Calculated properties

| compound | symmetry | case | functional | remark | result | measured |
|---|---|---|---|---|---|---|
| Hf2MnRh | P4/mmm | +0.8% uniaxial strain along [110] | DFT-PBEsol | - | volume 16 Å³/atom | - |
| FrScTe2 | P63/mmc | - | DFT-HSE06 | - | calculated band gap 1.6 eV | - |
| Cs2CaCdP2 | P-4m2 | - | DFT-r2SCAN | without LO-TO splitting | highest zone-center phonon frequency 282 cm-1 | - |
| AgAu | P4/nmm | - | MACE-MPA-0 (machine-learned potential) | - | volume 18 Å³/atom | - |
| SrPbCl4 | P4/mmm | - | DFT (LDA) | - | shear modulus (Hill average) 15.39 GPa; Young's modulus (Hill average) 41.65 GPa; elastic constant C11 66.72 GPa; elastic constant C12 45.24 GPa; elastic constant C13 29.78 GPa | - |
| NbNi4Ga | C2/m | +1% biaxial strain in the (010) plane | DFT-HSE06 | doubtful: it relaxed to a cell whose proportions differ from the given one's by over 8% | density of states within about 0.2 eV of the Fermi level 0.443 states/eV per atom; energy relative to the unstrained cell 1.009 meV/atom; mean in-plane stress, positive in tension 1.182 GPa | - |
| Cd2Hg2SSe3 | P3m1 | - | MACE-MPA-0 (machine-learned potential) | - | lowest optical phonon at the zone centre (negative if imaginary) 19.64 cm⁻¹ | - |
| Pb3Ge3Si2 | Pmm2 | - | DFT-PBEsol | - | bulk modulus 49 GPa | - |
| NbCu2 | Immm | on the lattice of NbPd2 | DFT-r2SCAN | - | mean distance to the nearest neighbour 2.747 Å; mean distance from the Cu site to its 12 nearest neighbours 2.799 Å | - |
| wurtzite GaP | - | at 2 GPa | DFT-r2SCAN | - | static dielectric constant 11 | GaP (zinc blende, F-43m) at ambient pressure: static permittivity 11.11 (300 K) |
| Ag3AsS2Te2 | C2 | on the lattice of Ag3SbS2Te2 | DFT-PBEsol | - | lowest optical phonon at the zone centre (negative if imaginary) 28.66 cm⁻¹ | - |
| ordered Ga0.5Al0.5As | Pmm2 | - | DFT-r2SCAN | without LO-TO splitting | highest zone-center phonon frequency 377 cm-1 | - |
| BaAu2Cu3 | P6/mmm | - | DFT-PBEsol | - | elastic constant C33 178.6 GPa; elastic constant C44 35.61 GPa; Drude plasma energy (mean over directions) 5.329 eV; Drude plasma energy (in the basal plane) 4.372 eV; Drude plasma energy (along c) 6.853 eV; resistivity times mean free path, ρλ (mean over directions) 12.85 10⁻¹⁶ Ω m² | - |
| TiAgCu2 | Fm-3m | - | DFT-HSE06 | - | density of states within about 0.2 eV of the Fermi level 0.641 states/eV per atom; mean Fermi velocity 4.264 10⁵ m/s | - |
| CaReF6 | R-3 | - | DFT-r2SCAN | without LO-TO splitting | highest zone-center phonon frequency 650 cm-1 | - |
| KZn2BO3Cl2 | R32 | - | SevenNet-0 (machine-learned potential) | - | volume 22 Å³/atom | - |
| Co2Cd2Ge | P-3m1 | - | DFT-r2SCAN | - | calculated band gap 0.0 eV | - |
| BaMgRh2N2 | P4/mmm | - | WC | - | formation energy -0.3 eV/atom | - |
| SrPd2As2 | Fmmm | - | PET-OMAD-S (machine-learned potential) | - | volume 19 Å³/atom | - |
| Zr4C2AsSe | P-6m2 | - | PET-MAD-S 1.6 (machine-learned potential) | - | shear modulus (Hill average) 102.7 GPa; Young's modulus (Hill average) 249.8 GPa; elastic constant C11 254.4 GPa; elastic constant C12 72.64 GPa; elastic constant C13 92.70 GPa; elastic constant C33 304.1 GPa | - |
| In2CuO4 | I4/mmm | - | DFT-PBEsol | - | calculated band gap 0.0 eV | - |
| Hf3SSe4Te | P3m1 | +0.5% uniaxial strain along [11-20] | r2SCAN+D3(BJ) | - | lowest optical phonon at the zone centre (negative if imaginary) 17.25 cm⁻¹ | - |
| K2TaSCl5 | I4mm | - | DFT-PBEsol | - | formation energy -1.6 eV/atom | - |
| Si2Br | R-3m | - | r2SCAN+rVV10 | without LO-TO splitting | highest zone-center phonon frequency 522 cm-1 | - |
| NiAgIn4 | P4/mmm | at 1.5 GPa | DFT-r2SCAN | - | volume 21 Å³/atom | - |
| Sr2CaAl | P4/mmm | - | DFT-r2SCAN | - | calculated band gap 0.0 eV | - |
| Sr2Co2GaGe | P4mm | - | DFT-PBEsol | - | formation energy -0.3 eV/atom | - |
| Hf2SnSb3 | P-4m2 | - | DFT (LDA) | - | volume 23 Å³/atom | - |
| K2CdTiO4 | I-4 | - | vdW-DF3-opt2 | - | mean electron effective mass 0.70 m_e | - |
| Ta4C2PS | P-6m2 | - | SevenNet-l3i5 (machine-learned potential) | - | formation energy -0.8 eV/atom | - |
| ordered Mg0.6Zn0.4O | C2/m | - | rigid-ion Morse (force field) | without LO-TO splitting | highest zone-center phonon frequency 665 cm-1 | - |
| RbZnP | P63/mmc | - | DFT-PBEsol | - | bulk modulus 40 GPa | - |